Computed values

compound; system; method; remark; result
amorphous InGaZnO4; "Ga atom (neighbours O at 1.79, 1.84 and 1.85 Å; nearest metal Zn at 2.97 Å; 2.17 Å from the defect) at an O vacancy holding one H (charge 0; as H on metal; the missing O was bonded to 2 Ga and 2 Zn; nearest metals Zn at 1.7 Å, Zn at 2.0 Å, Ga at 2.2 Å, Ga at 2.4 Å and Zn at 3.4 Å)"; r2SCAN; "a learned potential made the glass; this form is never the stable one in HSE06"; "site-projected s spin magnetisation (PAW sphere) 0.035 electrons; l = 1 projected spin population in the atom's PAW augmentation sphere 0.072 electrons; local d spin magnetization in the PAW sphere 0.020 electrons"
amorphous In-Ga-Zn oxide (In:Ga:Zn = 1:4:1); "O atom (neighbours Ga at 1.99 Å (which has 4 O), Zn at 2.09 Å (4 O), In at 2.17 Å (5 O), Ga at 2.24 Å (6 O), In at 2.58 Å (5 O); 2.97 Å from the defect) at an O vacancy holding one H (charge 0; as H on metal; the missing O was bonded to 1 In, 1 Ga and 1 Zn; nearest metals In at 1.9 Å, Ga at 1.9 Å, Zn at 2.3 Å, Ga at 3.5 Å and Ga at 3.7 Å)"; LAK on r2SCAN geometries; "a learned potential made the glass; it may ionize in a larger cell; this form is never the stable one in HSE06"; "site-projected s spin magnetisation (PAW sphere) 0.014 electrons; l = 1 projected spin population in the atom's PAW augmentation sphere 0.056 electrons"
amorphous-phase Ga2O3; "O atom (neighbours Ga at 1.89 Å (which has 3 O), Ga at 1.89 Å (4 O), Ga at 1.97 Å (5 O); 2.98 Å from the defect) at an O vacancy holding one H (charge 0; as H on metal; the missing O was bonded to 3 Ga; nearest metals Ga at 1.8 Å, Ga at 2.3 Å, Ga at 2.8 Å, Ga at 3.1 Å and Ga at 3.6 Å)"; HSE06 on r2SCAN geometries; "a learned potential made the glass; this form is never the stable one in HSE06"; "site-projected s spin magnetisation (PAW sphere) 0.008 electrons; l = 1 projected spin population in the atom's PAW augmentation sphere 0.069 electrons"
amorphous indium zinc oxide with an atomic In:Zn ratio of 5:1; "O atom (neighbours Zn at 1.92 Å (which has 4 O), In at 2.08 Å (5 O), In at 2.26 Å (6 O); 2.75 Å from the defect) at an O vacancy with one H 2.6 Å away (charge 0; as H on metal; the missing O was bonded to 3 In; the metals nearest to the vacant site are In at 2.0 Å, In at 2.1 Å, In at 2.3 Å, Zn at 3.3 Å and Zn at 3.3 Å)"; HSE06 on r2SCAN geometries; "a learned potential made the glass; it may ionize in a larger cell; this form is never the stable one in HSE06"; "site-projected s spin magnetisation (PAW sphere) 0.006 electrons; l = 1 projected spin population in the atom's PAW augmentation sphere 0.050 electrons"
amorphous indium gallium oxide with an atomic In:Ga ratio of 1:2; "Ga atom (neighbours O at 1.81, 1.88 and 2.11 Å; H at 1.63 Å; nearest metal Ga at 2.63 Å; 1.62 Å from the defect) at an O vacancy holding one H (charge 0; as H on metal; the missing O was bonded to 3 Ga; nearest metals Ga at 1.6 Å, Ga at 1.9 Å, Ga at 2.3 Å, In at 3.3 Å and In at 3.7 Å)"; LAK on r2SCAN geometries; "a learned potential made the glass; it may ionize in a larger cell; this form is never the stable one in HSE06"; "site-projected s spin magnetisation (PAW sphere) 0.013 electrons; l = 1 projected spin population in the atom's PAW augmentation sphere 0.038 electrons; local d spin magnetization in the PAW sphere 0.017 electrons"
amorphous indium gallium zinc oxide with an atomic ratio of In:Ga:Zn = 1:3:6; "Zn atom (neighbours O at 1.91, 1.93, 2.07 and 2.11 Å; nearest metal Zn at 2.88 Å; 6.22 Å from the defect) at an O vacancy holding one H (charge 0; as H on metal; the missing O was bonded to 1 In, 1 Ga and 2 Zn; nearest metals Ga at 1.9 Å, Zn at 2.0 Å, Zn at 2.3 Å, In at 2.8 Å and Ga at 3.6 Å)"; LAK on r2SCAN geometries; "a learned potential made the glass; it may ionize in a larger cell; this form is never the stable one in HSE06"; "site-projected s spin magnetisation (PAW sphere) 0.006 electrons; l = 1 projected spin population in the atom's PAW augmentation sphere 0.007 electrons; local d spin magnetization in the PAW sphere 0.003 electrons"
amorphous gallium zinc oxide with an atomic Ga:Zn ratio of 1:2; "Ga atom (neighbours O at 1.88, 1.95, 1.97 and 2.05 Å; nearest metal Zn at 2.76 Å; 2.64 Å from the defect) with the most spin in its sphere at an O vacancy holding one H (charge 0; as H on metal; the missing O was bonded to 2 Ga and 1 Zn; nearest metals Zn at 1.6 Å, Ga at 2.0 Å, Ga at 2.6 Å, Ga at 3.2 Å and Zn at 3.2 Å)"; r2SCAN; "a learned potential made the glass; it may ionize in a larger cell; this form is never the stable one in HSE06"; "site-projected s spin magnetisation (PAW sphere) 0.089 electrons; l = 1 projected spin population in the atom's PAW augmentation sphere 0.079 electrons; local d spin magnetization in the PAW sphere 0.016 electrons"
amorphous indium gallium oxide with an atomic In:Ga ratio of 1:5; "Ga atom (neighbours O at 1.95, 1.96, 1.99 and 2.02 Å; nearest metal Ga at 2.99 Å; 1.83 Å from the defect) with the most spin in its sphere at an O vacancy holding one H (charge 0; as H on metal; the missing O was bonded to 3 Ga; nearest metals Ga at 1.8 Å, Ga at 2.1 Å, Ga at 2.1 Å, In at 3.2 Å and Ga at 3.4 Å)"; LAK on r2SCAN geometries; "a learned potential made the glass; it may ionize in a larger cell; this form is never the stable one in HSE06"; "site-projected s spin magnetisation (PAW sphere) 0.095 electrons; l = 1 projected spin population in the atom's PAW augmentation sphere 0.068 electrons; local d spin magnetization in the PAW sphere 0.013 electrons"
amorphous indium gallium oxide with an atomic In:Ga ratio of 1:1; "In atom (neighbours O at 2.04, 2.09, 2.13, 2.14 and 2.18 Å; nearest metal Ga at 2.94 Å; 4.82 Å from the defect) at an O vacancy holding one H (charge 0; as H on metal; the missing O was bonded to 2 In and 1 Ga; nearest metals Ga at 2.0 Å, In at 2.0 Å, In at 2.1 Å, In at 3.7 Å and Ga at 3.7 Å)"; LAK on r2SCAN geometries; "a learned potential made the glass; it may ionize in a larger cell; this form is never the stable one in HSE06"; "site-projected s spin magnetisation (PAW sphere) 0.003 electrons; l = 1 projected spin population in the atom's PAW augmentation sphere 0.001 electrons; local d spin magnetization in the PAW sphere 0.000 electrons"
amorphous gallium zinc oxide with an atomic Ga:Zn ratio of 5:1; "Ga atom (neighbours O at 1.85, 1.85, 1.86 and 1.87 Å; nearest metal Ga at 3.06 Å; 4.67 Å from the defect) at an O vacancy with one H 2.3 Å away (charge 0; as H on metal; the missing O was bonded to 3 Ga; the metals nearest to the vacant site are Ga at 1.8 Å, Ga at 2.0 Å, Ga at 2.2 Å, Ga at 3.1 Å and Zn at 3.4 Å)"; r2SCAN; "a learned potential made the glass; this form is never the stable one in HSE06"; "site-projected s spin magnetisation (PAW sphere) 0.003 electrons; l = 1 projected spin population in the atom's PAW augmentation sphere 0.002 electrons; local d spin magnetization in the PAW sphere 0.001 electrons"
amorphous indium zinc oxide with an atomic In:Zn ratio of 2:1; "In atom (neighbours O at 2.10, 2.11, 2.21, 2.25 and 2.35 Å; nearest metal Zn at 3.09 Å; 2.03 Å from the defect) at an O vacancy with one H 3.6 Å away (charge 0; as H on metal; the missing O was bonded to 3 In; the metals nearest to the vacant site are In at 2.0 Å, In at 2.0 Å, In at 2.7 Å, In at 3.4 Å and In at 3.5 Å)"; HSE06 on r2SCAN geometries; "a learned potential made the glass; it may ionize in a larger cell; this form is never the stable one in HSE06"; "site-projected s spin magnetisation (PAW sphere) 0.027 electrons; l = 1 projected spin population in the atom's PAW augmentation sphere 0.021 electrons; local d spin magnetization in the PAW sphere 0.007 electrons"
amorphous gallium zinc oxide with an atomic Ga:Zn ratio of 2:1; "Ga atom (neighbours O at 1.81, 1.87 and 1.91 Å; nearest metal Zn at 3.00 Å; 1.74 Å from the defect) with the most spin in its sphere at an O vacancy (charge +1; the missing O was bonded to 2 Ga and 1 Zn; nearest metals Ga at 1.7 Å, Ga at 1.8 Å, Zn at 2.1 Å, Zn at 3.1 Å and Ga at 3.3 Å)"; HSE06 on r2SCAN geometries; "a learned potential made the glass; this form is never the stable one in HSE06"; "site-projected s spin magnetisation (PAW sphere) 0.086 electrons; l = 1 projected spin population in the atom's PAW augmentation sphere 0.088 electrons; local d spin magnetization in the PAW sphere 0.012 electrons"